At the DFT-PBEsol level, In$_{2}$GaAlSb$_{3}$As (Pmm2) (remark: doubtful) shows an elastic Debye temperature of 231.2 K. At the DFT-PBEsol level, ordered Sn$_{0.5}$Si$_{0.5}$O$_{2}$ (P2$_{1}$) shows an elastic Debye temperature of 334.7 K. According to DFT-PBEsol, ordered InP$_{0.6}$As$_{0.4}$ (I$\bar{4}$m2) has an elastic Debye temperature of 269.0 K. At the PET-OMat-S (machine-learned potential) level, Ni$_{2}$Pt$_{6}$GeSi$_{3}$ (Pm) shows an elastic Debye temperature of 210.0 K. At the SevenNet-0 (machine-learned potential) level, La2BC3 (Amm2) shows an elastic Debye temperature of 300.8 K. At the MACE-MPA-0 (machine-learned potential) level, TaSbO$_{5}$ (Cc) shows an elastic Debye temperature of 469.7 K. According to PET-OMAD-S (machine-learned potential), Nb6PtAu (Pm-3) has an elastic Debye temperature of 313.1 K. At the PET-OMAD-S (machine-learned potential) level, Li$_{2}$CuVS$_{4}$ (P$\bar{4}$2m) shows an elastic Debye temperature of 208.6 K. According to PET-OMat-S (machine-learned potential), ordered In$_{0.625}$Al$_{0.375}$Te (C2) has an elastic Debye temperature of 158.1 K. According to SevenNet-l3i5 (machine-learned potential), indium aluminum gallium oxide (InAlGa₂O₆) (R3) has an elastic Debye temperature of 560.9 K. At the PET-MAD-S 1.6 (machine-learned potential) level, ordered InP$_{0.75}$As$_{0.25}$ (Cm) shows an elastic Debye temperature of 270.6 K. According to DFT-PBEsol, Na$_{3}$AsS$_{4}$ (P$\bar{4}$2$_{1}$c) has an elastic Debye temperature of 212.3 K. According to DFT (LDA), zinc-blende Si$_{0.5}$Ge$_{0.5}$ has an elastic Debye temperature of 454.6 K. According to DFT-PBEsol, MgScGaO$_{4}$ (R3m) has an elastic Debye temperature of 595.5 K. According to EAM (force field), Co$_{4}$AgPd$_{3}$ (R$\bar{3}$m) has an elastic Debye temperature of 341.9 K. According to GFN1-xTB (tight binding), ordered Si$_{0.5}$Ge$_{0.5}$C (P$\bar{4}$m2) has an elastic Debye temperature of 768.2 K. At the DFT-PBE level, NiSnSb$_{2}$ (R3m) shows an elastic Debye temperature of 126.3 K. According to SevenNet-0 (machine-learned potential), InBi$_{2}$GaO$_{6}$ (R3) has an elastic Debye temperature of 293.7 K. According to DFT-PBEsol, BaPbSn$_{2}$S$_{4}$ (C2/m) has an elastic Debye temperature of 237.9 K. At the DFT-PBE level, ordered CdTe$_{0.75}$Se$_{0.25}$ (P$\bar{4}$3m) shows an elastic Debye temperature of 161.9 K. According to PET-OMat-S (machine-learned potential), LiCa$_{3}$MgB$_{3}$N$_{6}$ (R$\bar{3}$m) has an elastic Debye temperature of 717.9 K. According to PET-MAD-S 1.6 (machine-learned potential), Sn$_{4}$Ge$_{8}$SeS$_{3}$Te$_{8}$ (P3m1) has an elastic Debye temperature of 205.9 K. At the DFT-PBE level, InAlS$_{3}$ (R3c) shows an elastic Debye temperature of 372.5 K. According to DFT-PBE, GaVC₂ (P6₃mc, hexagonal) has an elastic Debye temperature of 498.5 K.